Relaxed structures from a DFT study of these cases:
- Si on Zn's site with added H near the interface of amorphous Al2O3 on ZnO(11-20)
- Si on Zn's site near the interface of amorphous Al2O3 on ZnO(11-20)

They can include metastable forms and reference structures, such as a clean host or a free molecule. Learned potentials proposed many of the starting structures, and made any amorphous part.

A periodic cell (Al50HO139SiZn63, net moment 1 μB), relaxed in r2SCAN:
254
Lattice="11.2082 0 0 0 10.4233 0 0 0 24.4161" pbc="T T T"
Zn 7.538 2.72 0.247
O 3.938 7.175 0.497
O 9.651 1.755 0.573
O 7.542 4.66 0.618
Zn 3.815 5.176 0.623
O 7.555 10.082 0.584
Zn 9.547 10.222 0.599
O 1.855 4.636 0.747
O 3.78 2.094 0.837
Zn 1.86 2.636 0.79
O 9.461 7.312 0.837
Zn 1.996 7.931 0.781
Zn 7.626 7.98 0.838
O 1.985 9.838 0.754
Zn 3.731 0.089 0.948
Zn 9.292 5.285 0.959
O 6.725 2.115 2.148
Zn 10.335 2.531 2.246
Zn 6.635 5.216 2.206
Zn 6.721 0.16 2.298
O 4.728 4.662 2.276
O 6.673 7.213 2.344
Zn 4.817 7.814 2.254
O 4.877 9.805 2.332
O 10.381 9.785 2.337
Zn 1.034 10.409 2.327
O 1.024 1.971 2.372
Zn 4.876 2.696 2.393
O 10.4 4.529 2.357
O 1.121 7.19 2.417
Zn 10.477 7.831 2.437
Zn 1.028 5.237 2.47
Zn 7.599 2.636 3.829
O 3.899 1.968 3.942
O 9.453 1.968 3.913
O 7.571 4.608 3.882
Zn 3.868 5.234 3.943
O 3.906 7.212 3.907
O 7.603 9.799 3.888
Zn 3.903 10.408 3.948
Zn 2.018 2.569 3.958
O 2.022 4.549 3.997
Zn 9.449 5.173 3.982
O 9.476 7.153 3.991
Zn 2.042 7.84 4.013
Zn 7.614 7.813 3.953
O 2.024 9.811 3.967
Zn 9.471 10.416 3.952
O 6.697 1.971 5.501
Zn 4.834 2.609 5.54
Zn 10.406 2.565 5.517
Zn 6.682 5.212 5.502
Zn 4.839 7.796 5.533
Zn 6.708 10.416 5.511
O 1.068 1.945 5.579
O 10.412 4.541 5.585
O 4.811 4.585 5.568
Zn 1.066 5.178 5.591
O 1.087 7.155 5.61
O 6.702 7.186 5.599
Zn 10.423 7.78 5.584
O 4.841 9.775 5.584
O 10.394 9.76 5.59
Zn 1.048 10.394 5.555
Zn 7.656 2.589 7.083
O 7.633 4.56 7.13
Zn 3.817 10.417 7.08
O 3.881 1.948 7.174
O 9.494 1.909 7.17
Zn 2.009 2.596 7.15
O 2.018 4.563 7.223
Zn 3.873 5.199 7.167
Zn 9.51 5.17 7.204
O 9.502 7.149 7.228
O 3.917 7.187 7.2
Zn 2.026 7.757 7.204
Zn 7.642 7.781 7.203
O 2.005 9.735 7.186
O 7.599 9.766 7.188
Zn 9.499 10.358 7.225
Zn 6.662 0.086 8.683
Zn 10.455 2.512 8.745
Zn 4.829 2.576 8.732
Zn 6.638 5.127 8.672
O 1.132 1.899 8.812
O 6.699 2.022 8.781
O 4.784 4.519 8.832
O 10.469 4.484 8.811
Zn 1.113 5.162 8.846
Zn 4.842 7.737 8.803
Zn 10.448 7.749 8.816
Zn 1.104 10.364 8.773
O 1.129 7.158 8.888
O 6.71 7.173 8.884
O 10.466 9.734 8.894
O 4.692 9.861 8.911
H 7.574 8.982 10.188
Zn 2.089 2.545 10.35
Si 3.976 10.332 10.338
O 3.98 1.58 10.417
O 9.507 1.883 10.399
Zn 7.669 2.603 10.367
O 7.628 4.658 10.365
O 9.582 7.019 10.435
O 3.954 7.093 10.435
Zn 2.104 7.711 10.449
O 2.397 9.804 10.373
O 7.626 9.936 10.362
O 2.033 4.499 10.494
Zn 9.633 4.99 10.482
Zn 3.903 5.124 10.467
Zn 7.658 6.906 10.548
Zn 9.608 10.322 10.556
O 4.885 9.693 11.526
Zn 10.555 2.37 11.945
O 1.244 1.782 12
O 6.768 1.833 12.062
O 10.545 4.327 12.117
O 4.824 4.425 12.139
Zn 6.696 4.966 12.136
Zn 10.456 7.621 12.066
Zn 4.858 7.744 12.055
Zn 4.868 2.406 12.168
Zn 1.141 5.165 12.188
O 1.239 7.216 12.241
O 10.543 9.614 12.204
Zn 1.223 10.221 12.155
Zn 6.634 10.242 12.248
O 6.673 6.998 12.336
O 8.038 4.103 13.146
O 9.222 6.505 13.214
O 8.043 9.268 13.177
O 2.704 9.442 13.233
O 9.331 1.51 13.425
O 3.595 1.666 13.445
Al 7.782 2.423 13.433
Al 2.054 2.501 13.449
O 2.428 4.228 13.384
O 3.773 6.797 13.427
Al 7.855 7.555 13.591
Al 2.317 7.774 13.587
Al 9.681 4.826 13.672
Al 3.974 5.036 13.668
Al 9.599 9.951 13.903
Al 3.751 0.081 14.2
O 5.458 10.117 14.33
O 0.631 2.845 14.389
O 0.223 5.537 14.371
O 11.159 0.268 14.613
O 6.804 2.003 14.821
O 9.957 8.353 14.825
Al 10.42 1.954 14.855
O 4.9 4.184 14.89
O 9.549 3.684 15.088
O 1.393 8.129 15.107
Al 11.16 7.072 15.156
O 7.516 7.368 15.342
Al 6.776 0.268 15.355
Al 1.297 4.319 15.364
O 8.551 10.389 15.504
O 2.627 0.277 15.661
O 2.775 5.543 15.684
Al 1.022 9.846 15.723
O 2.459 3.016 16.048
Al 6.181 3.235 15.953
Al 3.788 4.14 16.333
O 6.871 4.885 16.255
O 4.965 7.742 16.319
Al 8.984 7.821 16.272
Al 6.307 6.557 16.434
O 10.155 1.808 16.611
O 10.305 6.683 16.641
Al 9.953 3.565 16.817
O 4.708 2.653 16.94
O 0.323 4.394 16.892
O 6.307 0.084 17.032
Al 3.188 1.561 16.955
Al 3.442 6.746 16.982
Al 9.452 0.188 17.096
O 11.139 9.751 17.203
O 7.312 2.771 17.341
O 4.555 5.387 17.491
O 1.733 6.813 17.727
O 8.737 8.826 17.675
Al 5.022 9.133 17.661
O 3.919 0.071 17.883
Al 7.428 4.603 17.928
Al 0.166 5.92 18.004
O 7.203 6.625 17.998
Al 7.011 1.285 18.217
O 9.192 4.468 18.163
O 3.883 7.89 18.417
O 2.127 1.581 18.468
O 8.658 0.751 18.611
O 2.798 4.149 18.883
Al 7.605 8.125 18.875
Al 11.109 9.031 18.867
Al 1.32 3.065 19.12
Al 4.511 4.534 19.081
O 10.677 7.312 19.133
O 6.155 9.14 19.136
O 6.265 4.191 19.236
Al 2.363 7.649 19.159
Al 2.824 0.139 19.251
O 10.854 2.407 19.346
O 1.636 9.238 19.308
O 0.398 4.762 19.419
Al 9.966 3.97 19.765
O 6.275 1.502 19.902
Al 9.68 1.277 20.088
O 10.384 9.965 20.171
O 8.637 2.792 20.294
Al 6.971 3.155 20.54
O 2.183 6.645 20.498
O 8.157 7.762 20.488
Al 5.734 10.286 20.46
Al 2.318 4.814 20.701
Al 9.789 6.979 20.677
O 3.931 10.309 20.671
O 4.187 4.759 20.811
O 1.764 3.049 20.882
O 9.476 5.246 20.92
O 6.877 4.411 21.808
O 11.047 7.686 21.757
O 6.662 9.676 21.829
O 10.14 1.178 21.95
Al 10.881 9.925 21.948
O 1.387 0.169 21.998
Al 5.29 5.105 22.132
O 5.465 6.866 22.13
Al 7.109 7.81 22.119
Al 1.644 1.972 22.216
Al 1.604 7.115 22.157
O 1.808 5.287 22.375
Al 3.139 10.124 22.363
Al 8.655 4.96 22.541
O 2.938 8.286 22.525
O 3.3 1.585 22.717
O 8.508 6.829 22.752
O 8.784 3.295 23.07
Al 10.113 2.266 23.361
Al 4.586 7.939 23.407
O 10.158 9.248 23.437
O 0.664 2.76 23.494
O 4.617 4.184 23.503
O 6.127 1.594 23.589
O 10.286 5.337 23.601
Al 10.22 7.395 23.568
O 4.524 9.821 23.571
Al 6.364 10.187 23.602
Al 4.556 2.407 23.67
Al 0.826 5.111 23.789
O 6.402 8.264 23.797
O 0.864 7.013 23.912

A periodic cell (Al50HO139SiZn63, charge +3), relaxed in r2SCAN:
254
Lattice="11.2082 0 0 0 10.4233 0 0 0 24.4161" pbc="T T T"
Zn 7.509 2.707 0.229
O 3.929 7.163 0.517
O 9.672 1.742 0.587
Zn 3.81 5.164 0.61
O 7.554 10.052 0.61
Zn 9.547 10.208 0.589
O 7.546 4.587 0.746
Zn 1.845 2.614 0.782
O 1.853 4.612 0.756
O 9.456 7.273 0.843
Zn 1.974 7.911 0.761
Zn 7.626 7.93 0.818
O 1.99 9.81 0.821
Zn 3.734 0.075 0.935
O 3.766 2.084 0.853
Zn 9.302 5.241 0.928
O 6.689 2.074 2.202
Zn 10.327 2.53 2.248
Zn 4.807 7.807 2.239
Zn 6.712 0.122 2.303
O 4.71 4.659 2.298
Zn 6.617 5.218 2.259
Zn 1.016 10.403 2.347
O 1.019 1.968 2.392
Zn 4.858 2.693 2.386
O 10.394 4.522 2.387
O 1.11 7.181 2.438
O 6.665 7.21 2.368
Zn 10.467 7.818 2.419
O 4.861 9.796 2.355
O 10.367 9.776 2.362
Zn 1.025 5.229 2.456
Zn 7.602 2.643 3.797
Zn 3.848 5.246 3.945
O 3.898 7.22 3.92
Zn 7.616 7.825 3.95
O 7.598 9.809 3.927
Zn 3.892 10.411 3.949
O 3.893 1.973 3.962
O 9.453 1.979 3.953
Zn 2.017 2.58 3.956
O 2.006 4.558 4.019
O 7.571 4.603 3.952
Zn 9.448 5.184 3.987
O 9.474 7.163 4.01
Zn 2.031 7.847 4.01
O 2.018 9.816 4.002
Zn 9.466 10.421 3.96
O 6.688 1.979 5.534
Zn 4.823 2.632 5.535
Zn 10.458 2.583 5.512
Zn 6.663 5.249 5.53
Zn 4.826 7.817 5.531
Zn 6.7 10.417 5.54
O 1.092 1.958 5.608
O 4.804 4.602 5.582
O 10.407 4.554 5.616
Zn 1.065 5.198 5.608
O 1.087 7.174 5.633
O 6.693 7.212 5.609
Zn 10.428 7.808 5.58
O 4.836 9.794 5.599
O 10.396 9.79 5.615
Zn 1.057 10.403 5.582
Zn 7.835 2.712 6.84
Zn 3.829 10.414 7.112
O 9.531 1.943 7.22
O 3.889 1.956 7.169
Zn 2.01 2.612 7.189
O 2.024 4.579 7.243
O 7.635 4.585 7.171
Zn 3.875 5.22 7.181
Zn 9.538 5.213 7.241
O 3.906 7.201 7.198
O 9.517 7.182 7.236
Zn 2.016 7.783 7.229
Zn 7.656 7.789 7.193
O 2.004 9.761 7.214
O 7.628 9.792 7.196
Zn 9.529 10.376 7.265
Zn 4.75 2.623 8.724
Zn 10.505 2.56 8.811
O 4.826 4.539 8.832
Zn 6.692 5.215 8.759
Zn 4.824 7.731 8.81
Zn 10.474 7.792 8.823
Zn 6.769 10.197 8.838
Zn 1.119 10.399 8.827
O 1.172 1.94 8.867
O 10.465 4.532 8.853
Zn 1.126 5.164 8.885
O 1.14 7.163 8.912
O 6.703 7.207 8.863
O 10.482 9.772 8.921
O 4.712 9.852 8.903
O 6.537 1.796 9.213
H 6.161 1.557 10.081
O 7.66 4.582 10.325
O 2.402 9.797 10.312
Si 3.956 10.335 10.322
O 3.977 1.588 10.395
O 9.63 1.846 10.445
O 3.953 7.098 10.436
O 9.544 7.124 10.411
Zn 2.086 2.497 10.495
Zn 7.907 2.684 10.498
O 2.072 4.471 10.487
Zn 3.918 5.136 10.48
Zn 9.559 5.154 10.492
Zn 7.674 7.727 10.512
Zn 2.113 7.774 10.473
O 7.661 9.698 10.464
Zn 9.538 10.27 10.611
O 4.867 9.714 11.511
O 6.783 1.845 12.02
Zn 10.644 2.425 12.029
Zn 6.789 5.13 12.032
O 10.535 4.392 12.063
O 4.893 4.467 12.113
Zn 10.456 7.605 12.08
Zn 4.846 7.787 12.078
O 1.312 1.797 12.155
Zn 1.152 5.133 12.179
O 6.697 7.107 12.241
O 1.227 7.191 12.189
Zn 6.668 10.22 12.198
Zn 4.922 2.461 12.277
O 10.488 9.577 12.257
Zn 1.067 10.316 12.518
O 8.03 4.125 13.078
O 9.201 6.524 13.157
O 2.678 9.414 13.204
O 7.993 9.302 13.27
O 9.328 1.553 13.39
Al 7.778 2.452 13.422
O 2.448 4.261 13.383
O 3.748 6.811 13.396
O 3.66 1.656 13.45
Al 4.008 5.066 13.623
Al 7.846 7.568 13.61
Al 2.26 7.748 13.577
Al 2.146 2.525 13.747
Al 9.665 4.852 13.651
Al 9.551 9.911 13.99
Al 3.787 0.034 14.137
O 0.527 2.941 14.322
O 5.48 10.068 14.258
O 0.176 5.613 14.356
O 11.187 0.263 14.556
O 6.727 1.998 14.743
Al 10.379 1.967 14.834
O 4.918 4.247 14.877
O 9.792 8.329 14.939
O 9.493 3.721 15.085
O 1.302 8.136 15.064
Al 11.039 7.114 15.211
Al 6.795 0.243 15.287
Al 1.269 4.421 15.287
O 7.425 7.221 15.275
O 8.587 0.113 15.502
O 2.642 0.266 15.588
O 2.495 2.964 15.727
O 2.743 5.555 15.708
Al 1.036 9.847 15.718
Al 6.118 3.192 15.914
Al 3.748 4.156 16.293
O 4.904 7.72 16.297
O 6.868 4.793 16.383
Al 6.238 6.479 16.462
Al 8.768 7.617 16.48
O 10.233 1.842 16.6
O 10.248 6.6 16.693
Al 10.054 3.598 16.769
Al 3.196 1.519 16.886
O 4.631 2.674 16.901
O 0.41 4.408 16.868
O 6.309 10.376 16.948
Al 3.444 6.764 16.997
Al 9.508 0.216 17.093
O 0.017 9.816 17.192
O 7.205 2.533 17.281
O 4.601 5.412 17.454
Al 5.037 9.102 17.631
O 1.754 6.867 17.729
O 8.93 8.917 17.71
O 3.925 0.055 17.839
O 7.364 6.995 17.759
Al 7.469 4.173 17.899
Al 0.216 5.941 18.013
O 9.195 4.331 18.136
Al 6.97 1.081 18.236
O 2.132 1.592 18.377
O 3.936 7.883 18.472
O 8.669 0.759 18.617
O 2.821 4.142 18.789
Al 11.088 9.041 18.832
Al 7.693 8.319 18.886
Al 4.534 4.517 19.034
Al 1.34 3.054 19.096
O 10.713 7.309 19.136
O 6.205 9.281 19.131
Al 2.821 0.15 19.206
O 6.292 4.141 19.211
Al 2.387 7.683 19.181
O 1.633 9.258 19.307
O 10.888 2.378 19.397
O 0.412 4.742 19.391
Al 9.987 3.94 19.76
O 6.268 1.49 19.926
Al 9.682 1.261 20.102
O 10.382 9.949 20.184
O 8.641 2.786 20.307
O 2.178 6.639 20.491
O 8.163 7.779 20.485
Al 5.702 10.307 20.51
Al 6.968 3.117 20.554
Al 9.797 6.976 20.649
Al 2.339 4.816 20.681
O 3.901 10.322 20.664
O 1.828 3.04 20.846
O 4.202 4.748 20.763
O 9.484 5.24 20.891
O 6.867 4.392 21.801
O 11.033 7.648 21.774
O 6.639 9.663 21.856
O 1.369 0.177 22.026
O 10.116 1.164 21.975
Al 10.871 9.918 21.959
Al 5.279 5.094 22.11
O 5.449 6.855 22.136
Al 7.097 7.794 22.118
Al 1.648 1.983 22.197
Al 1.595 7.092 22.155
O 1.829 5.265 22.366
Al 3.116 10.117 22.356
Al 8.652 4.946 22.491
O 2.92 8.277 22.538
O 3.29 1.579 22.735
O 8.477 6.793 22.763
O 8.764 3.3 23.101
Al 10.103 2.267 23.365
Al 4.568 7.924 23.408
O 0.66 2.796 23.476
O 4.615 4.176 23.501
O 10.163 9.22 23.455
O 6.116 1.575 23.636
O 10.286 5.314 23.589
Al 10.221 7.361 23.557
O 4.507 9.811 23.583
Al 6.354 10.161 23.625
Al 4.544 2.4 23.678
Al 0.83 5.052 23.764
O 6.383 8.245 23.816
O 0.865 6.97 23.92

A periodic cell (Al50HO139SiZn63, charge +3), relaxed in r2SCAN:
254
Lattice="11.2082 0 0 0 10.4233 0 0 0 24.4161" pbc="T T T"
Zn 7.539 2.713 0.235
O 3.927 7.173 0.508
O 9.667 1.779 0.559
Zn 3.82 5.169 0.592
O 7.548 10.067 0.614
Zn 9.541 10.242 0.594
Zn 1.843 2.63 0.748
O 7.541 4.607 0.706
O 3.775 2.115 0.825
O 1.847 4.636 0.758
O 9.439 7.311 0.844
Zn 1.988 7.94 0.791
Zn 7.605 7.961 0.841
O 1.999 9.84 0.811
Zn 3.744 0.106 0.934
Zn 9.282 5.279 0.952
O 6.702 2.091 2.208
Zn 10.326 2.544 2.244
Zn 6.621 5.21 2.249
Zn 4.803 7.812 2.245
Zn 1.018 0.002 2.341
Zn 6.713 0.142 2.321
O 4.708 4.663 2.277
O 4.862 9.803 2.346
O 1.024 1.99 2.364
Zn 4.864 2.696 2.385
O 10.392 4.54 2.377
O 1.104 7.193 2.438
O 6.657 7.208 2.369
Zn 10.462 7.838 2.428
O 10.368 9.797 2.354
Zn 1.024 5.237 2.475
O 9.459 1.975 3.931
Zn 7.598 2.634 3.851
O 7.566 4.605 3.93
Zn 3.856 5.237 3.941
O 3.89 7.216 3.913
O 7.593 9.799 3.931
Zn 3.891 10.412 3.944
O 3.886 1.973 3.953
Zn 2.004 2.579 3.957
O 2.011 4.558 4.019
Zn 9.442 5.179 3.992
O 9.469 7.162 4.002
Zn 7.605 7.812 3.964
Zn 2.026 7.85 4.017
O 2.013 9.821 3.994
Zn 9.459 10.422 3.963
O 6.692 1.971 5.535
Zn 4.83 2.611 5.538
Zn 10.404 2.574 5.536
Zn 6.678 5.2 5.545
Zn 4.83 7.794 5.527
O 1.072 1.961 5.603
O 4.798 4.587 5.576
O 10.41 4.55 5.605
Zn 1.063 5.185 5.612
O 1.08 7.165 5.626
O 6.686 7.179 5.612
Zn 10.415 7.787 5.587
O 4.833 9.774 5.587
O 10.39 9.77 5.612
Zn 1.039 10.41 5.57
Zn 6.704 10.418 5.556
Zn 3.813 0.004 7.067
Zn 7.651 2.573 7.124
O 9.507 1.923 7.203
O 3.881 1.954 7.185
Zn 2.006 2.601 7.188
O 7.621 4.549 7.17
O 2.019 4.57 7.248
Zn 3.881 5.184 7.189
Zn 9.5 5.16 7.225
O 9.5 7.144 7.229
O 3.9 7.18 7.197
Zn 2.014 7.772 7.214
Zn 7.641 7.771 7.199
O 1.995 9.754 7.207
O 7.608 9.753 7.216
Zn 9.495 10.369 7.246
Zn 4.901 2.561 8.711
O 6.725 1.905 8.79
Zn 10.444 2.535 8.8
O 4.823 4.505 8.841
Zn 6.7 5.172 8.762
Zn 4.849 7.714 8.777
Zn 10.45 7.754 8.808
Zn 1.046 10.395 8.78
Zn 6.793 10.372 8.848
O 1.13 1.929 8.859
O 10.448 4.51 8.852
Zn 1.098 5.143 8.874
O 1.125 7.147 8.894
O 6.704 7.167 8.879
O 10.431 9.737 8.927
O 4.731 9.845 8.9
Si 3.889 10.378 10.202
O 7.641 4.494 10.333
O 2.364 9.801 10.263
O 3.96 1.597 10.358
O 9.561 1.832 10.443
Zn 7.711 2.521 10.359
O 3.946 7.063 10.407
O 9.541 7.083 10.417
Zn 2.106 7.755 10.428
Zn 2.055 2.501 10.464
O 2.05 4.471 10.498
Zn 3.908 5.067 10.468
Zn 9.519 5.088 10.489
Zn 7.695 7.736 10.475
O 7.577 9.707 10.501
Zn 9.497 10.268 10.61
O 4.677 9.68 11.524
O 6.76 1.821 12.029
Zn 10.615 2.421 11.982
Zn 6.809 5.054 12.024
Zn 4.928 7.452 12.014
O 1.31 1.8 12.149
O 10.544 4.384 12.071
Zn 10.476 7.588 12.055
Zn 4.918 2.472 12.244
O 4.88 4.485 12.164
Zn 1.157 5.127 12.197
O 6.772 7.06 12.239
O 1.265 7.217 12.182
H 3.902 9.583 12.211
Zn 6.66 10.224 12.241
O 10.488 9.562 12.254
Zn 1.04 10.344 12.545
O 8.05 4.125 13.12
O 9.262 6.524 13.196
O 2.805 9.437 13.175
O 8.003 9.287 13.289
O 9.345 1.546 13.387
O 3.666 1.646 13.442
Al 7.789 2.443 13.392
O 2.45 4.255 13.411
O 3.77 6.794 13.43
Al 7.888 7.549 13.627
Al 2.304 7.757 13.559
Al 9.69 4.837 13.664
Al 3.997 5.044 13.741
Al 2.154 2.521 13.75
Al 9.57 9.906 13.984
Al 3.827 0.087 14.243
O 5.52 10.1 14.222
O 0.544 2.934 14.332
O 0.229 5.604 14.36
O 0.023 0.258 14.533
O 6.776 2.001 14.744
Al 10.389 1.973 14.832
O 9.823 8.342 14.949
O 4.926 4.234 14.961
O 1.333 8.156 15.02
O 9.538 3.723 15.109
Al 11.065 7.115 15.178
Al 6.844 0.258 15.283
Al 1.313 4.403 15.292
O 7.455 7.209 15.287
O 8.634 0.124 15.499
O 2.668 0.23 15.62
O 2.515 2.917 15.73
O 2.798 5.527 15.724
Al 1.047 9.842 15.724
Al 6.149 3.199 15.911
O 4.941 7.746 16.286
O 6.945 4.787 16.382
Al 3.714 4.094 16.468
Al 6.259 6.452 16.484
Al 8.801 7.605 16.486
O 10.282 1.831 16.604
O 10.307 6.609 16.683
Al 10.102 3.586 16.783
Al 3.237 1.493 16.91
O 4.705 2.571 16.858
O 0.461 4.396 16.898
O 6.352 10.372 16.937
Al 3.506 6.768 16.985
Al 9.54 0.211 17.095
O 0.045 9.805 17.191
O 7.271 2.539 17.283
O 4.724 5.472 17.448
Al 5.087 9.096 17.633
O 1.817 6.86 17.732
O 8.965 8.916 17.707
O 7.404 6.993 17.765
O 3.967 0.034 17.851
Al 7.533 4.174 17.904
Al 0.269 5.954 18.002
Al 7.002 1.09 18.229
O 9.272 4.364 18.152
O 2.136 1.524 18.372
O 2.989 3.98 18.36
O 3.993 7.873 18.485
O 8.707 0.765 18.612
Al 11.124 9.033 18.83
Al 7.726 8.325 18.881
Al 1.439 3.055 19.008
Al 4.576 4.53 18.989
O 10.745 7.296 19.137
O 6.247 9.295 19.128
Al 2.857 0.12 19.212
O 6.322 4.139 19.202
Al 2.442 7.684 19.184
O 1.665 9.241 19.299
O 10.958 2.423 19.391
O 0.593 4.768 19.422
Al 10.06 3.96 19.773
O 6.312 1.497 19.925
Al 9.729 1.284 20.076
O 10.422 9.966 20.16
O 8.689 2.817 20.273
Al 7.012 3.122 20.549
O 2.168 6.696 20.524
O 8.185 7.789 20.478
Al 5.737 10.317 20.508
O 4.106 4.806 20.663
Al 2.216 4.895 20.746
Al 9.816 7.002 20.657
O 3.937 10.318 20.664
O 1.949 3.081 20.767
O 9.563 5.254 20.903
O 6.848 4.417 21.766
O 11.037 7.707 21.776
O 10.128 1.181 21.939
O 6.664 9.674 21.857
Al 10.888 9.94 21.944
O 1.393 0.209 21.98
Al 5.238 5.114 22.03
Al 1.69 2.017 22.135
O 5.437 6.874 22.105
Al 7.099 7.807 22.112
Al 1.58 7.163 22.184
O 1.777 5.32 22.401
Al 3.137 10.145 22.354
Al 8.673 4.97 22.497
O 2.921 8.313 22.553
O 3.317 1.599 22.701
O 8.492 6.816 22.741
O 8.773 3.312 23.051
Al 10.118 2.285 23.332
O 0.681 2.788 23.418
O 4.577 4.201 23.427
Al 4.575 7.941 23.408
O 10.161 9.267 23.449
O 6.133 1.599 23.621
O 10.273 5.342 23.613
Al 10.2 7.415 23.571
O 4.523 9.832 23.581
Al 6.364 10.18 23.623
Al 4.562 2.425 23.654
Al 0.808 5.135 23.817
O 6.387 8.246 23.805
O 0.844 7.031 23.941
